First-principles data

hafnium oxysulfide (HfOS) [P213, cubic], (221) surface plane by r²SCAN+rVV10 -> surface energy 1.23 J/m²